Task: estimate the r2SCAN+D3(BJ) result for Nb4C3 (I4/mmm).
Answer: electronic DOS in a window of about ±0.2 eV centered on the Fermi energy 0.385 states/eV per atom

Task: estimate the revTPSS result for HfFeIrIn (F-43m).
Answer: electronic DOS in a window of about ±0.2 eV centered on the Fermi energy 0.200 states/eV per atom and average vF 2.374 10⁵ m/s

Task: estimate the SG4 result for BaSrAg4 (Immm).
Answer: electronic DOS in a window of about ±0.2 eV centered on the Fermi energy 0.369 states/eV per atom

Task: estimate the DFT-LDA result for Y2IrSi (Amm2).
Answer: electronic DOS in a window of about ±0.2 eV centered on the Fermi energy 0.712 states/eV per atom and average vF 3.016 10⁵ m/s

Q: What does DFT-LDA give for PdAuNiSn2 (P3m1)?
A: The electronic DOS in a window of about ±0.2 eV centered on the Fermi energy is 0.404 states/eV per atom.

Task: estimate the HSE06 hybrid DFT result for ZrTa3Ge2 (I4mm).
Answer: electronic DOS in a window of about ±0.2 eV centered on the Fermi energy 0.267 states/eV per atom

Task: estimate the N12 result for HfAlSi (P3_212).
Answer: electronic DOS in a window of about ±0.2 eV centered on the Fermi energy 0.760 states/eV per atom

Q: What does optB88-vdW give for IrPt2Ag (Pmmm)?
A: The electronic DOS in a window of about ±0.2 eV centered on the Fermi energy is 1.292 states/eV per atom and the average vF is 2.571 10⁵ m/s.

Q: What does vdW-DF-cx give for TiNiGa (P-62m) (+0.5% biaxial strain in the (10-10) plane)?
A: The electronic DOS in a window of about ±0.2 eV centered on the Fermi energy is 0.660 states/eV per atom.

Task: estimate the SCAN result for WC-type RuB ((10-10) biaxial strain, ε = +2%).
Answer: electronic DOS in a window of about ±0.2 eV centered on the Fermi energy 0.254 states/eV per atom, average vF 7.047 10⁵ m/s, strain energy 19.06 meV/atom and average in-plane stress (tensile positive) 13.65 GPa

Q: What does vdW-DF-C09 give for V2ZnN (R-3m)?
A: The electronic DOS in a window of about ±0.2 eV centered on the Fermi energy is 0.600 states/eV per atom and the average vF is 3.158 10⁵ m/s.

Task: estimate the TASK result for Ag2SnGeAs2 (P1).
Answer: electronic DOS in a window of about ±0.2 eV centered on the Fermi energy 0.143 states/eV per atom

Task: estimate the r2SCAN+rVV10 result for Hf2CAl (R3m).
Answer: electronic DOS in a window of about ±0.2 eV centered on the Fermi energy 0.276 states/eV per atom and average vF 5.672 10⁵ m/s

Q: What does HSE06 hybrid DFT give for NiAs-type SnCu (P63/mmc) (+2.4% biaxial strain in the (10-10) plane) (remark: doubtful: the k-mesh, or the interpolation on it, may be too coarse)?
A: The electronic DOS in a window of about ±0.2 eV centered on the Fermi energy is 0.290 states/eV per atom and the average vF is 12.66 10⁵ m/s.

Q: What does DFT (PBEsol) give for AlB2-type VB2 (P6/mmm)?
A: The electronic DOS in a window of about ±0.2 eV centered on the Fermi energy is 0.398 states/eV per atom and the average vF is 4.985 10⁵ m/s.

Q: What does DFT (PBEsol) give for Al2PAs (R-3m) (under biaxial strain of +2.4% in the (0001) plane, other dimensions fixed)?
A: The electronic DOS in a window of about ±0.2 eV centered on the Fermi energy is 0.357 states/eV per atom, the strain energy is 12.80 meV/atom and the average in-plane stress (tensile positive) is 4.713 GPa.

Task: estimate the DFT (PBEsol) result for Ru5Ni (P-6m2) (lattice parameters set to Ru5Pt values).
Answer: electronic DOS in a window of about ±0.2 eV centered on the Fermi energy 1.062 states/eV per atom, intraband plasma frequency ωp (isotropic average) 6.679 eV, ωp (basal plane) 7.194 eV, Drude plasma energy ħω_p along the c axis 5.506 eV, orientation-averaged ρλ product 5.777 10⁻¹⁶ Ω m² and ρλ figure of merit for basal-plane transport 5.077 10⁻¹⁶ Ω m²

Task: estimate the HSE06 hybrid DFT result for Ti2C (P-3m1).
Answer: electronic DOS in a window of about ±0.2 eV centered on the Fermi energy 0.455 states/eV per atom and average vF 3.903 10⁵ m/s

Q: What does DFT (PBEsol) give for ZrTaSi (I4/mmm) (+3% shear, axes [001] and [100])?
A: The electronic DOS in a window of about ±0.2 eV centered on the Fermi energy is 0.500 states/eV per atom, the strain energy is 4.320 meV/atom and the stress in shear is 2.605 GPa.

Task: estimate the r2SCAN+SOC result for TaNbCu2Si4 (P4mm).
Answer: electronic DOS in a window of about ±0.2 eV centered on the Fermi energy 0.161 states/eV per atom

Q: What does HISS+SOC give for Ta2GeB (P6_3/mmc)?
A: The electronic DOS in a window of about ±0.2 eV centered on the Fermi energy is 0.347 states/eV per atom.

Q: What does DFT (PBEsol) give for Sc3Pd2Zn3Si (P-62m) (remark: doubtful)?
A: The electronic DOS in a window of about ±0.2 eV centered on the Fermi energy is 0.501 states/eV per atom.

Task: estimate the DFT (PBEsol) result for Sr2CuZnO4 (P4/mmm).
Answer: electronic DOS in a window of about ±0.2 eV centered on the Fermi energy 0.084 states/eV per atom, arithmetic mean of the Voigt and Reuss shear moduli 29.64 GPa, E_Hill 78.95 GPa, elastic stiffness c11 182.7 GPa, elastic stiffness c12 50.57 GPa and elastic stiffness c13 31.66 GPa

Task: estimate the r2SCAN+SOC result for Ba2ZnCd3Ge4 (C222).
Answer: electronic DOS in a window of about ±0.2 eV centered on the Fermi energy 0.187 states/eV per atom

Task: estimate the BEEF-vdW result for Mg6IrRh2 (P-3m1).
Answer: electronic DOS in a window of about ±0.2 eV centered on the Fermi energy 0.333 states/eV per atom

Task: estimate the MS0 result for Nb2Ru (P-3m1) (at 2 GPa).
Answer: electronic DOS in a window of about ±0.2 eV centered on the Fermi energy 0.416 states/eV per atom

Q: What does HSE06 hybrid DFT give for Sc2TiN2 (Immm) (lattice parameters set to Sc2ZrN2 values)?
A: The electronic DOS in a window of about ±0.2 eV centered on the Fermi energy is 0.461 states/eV per atom.

Q: What does DFT (PBEsol) give for TiTa3Nb2C3 (P3m1)?
A: The electronic DOS in a window of about ±0.2 eV centered on the Fermi energy is 0.540 states/eV per atom.

Q: What does HISS give for AgYScAl (F-43m)?
A: The electronic DOS in a window of about ±0.2 eV centered on the Fermi energy is 0.436 states/eV per atom, the average vF is 4.658 10⁵ m/s, the arithmetic mean of the Voigt and Reuss shear moduli is 41.25 GPa, the E_Hill is 104.8 GPa, the elastic stiffness c11 is 110.3 GPa and the elastic stiffness c12 is 58.88 GPa.

Q: What does r2SCAN meta-GGA give for BaPdTe (P-6m2)?
A: The electronic DOS in a window of about ±0.2 eV centered on the Fermi energy is 0.039 states/eV per atom.

Task: estimate the r2SCAN meta-GGA result for BaPdGe3 (I4mm) (-3% uniaxial strain along [110], other dimensions held).
Answer: electronic DOS in a window of about ±0.2 eV centered on the Fermi energy 0.367 states/eV per atom, strain energy 8.006 meV/atom and uniaxial tensile stress (negative in compression) -4.048 GPa

Task: estimate the r2SCAN meta-GGA result for Nb2PtPd (I4/mmm).
Answer: electronic DOS in a window of about ±0.2 eV centered on the Fermi energy 0.689 states/eV per atom, average vF 5.601 10⁵ m/s, intraband plasma frequency ωp (isotropic average) 6.637 eV, ωp (basal plane) 6.727 eV, Drude plasma energy ħω_p along the c axis 6.454 eV and orientation-averaged ρλ product 7.699 10⁻¹⁶ Ω m²